First-principles data

Compound, System, Theory, Nearest Ni neighbor distance of the Mn solute [Å], Nearest Si neighbor distance of the Mn solute [Å], Bader charge of the Mn solute [e], Hirshfeld-partitioned magnetic moment of solute Mn [μB], Voronoi polyhedral volume of the Mn solute atom [Å^3]
Mn substituting for Si at the (101) twin boundary in MnP-type NiSi, "most stable site, one solute atom per 1.01 nm²", r2SCAN, 2.44, 2.70, 0.83, 3.93, 14.8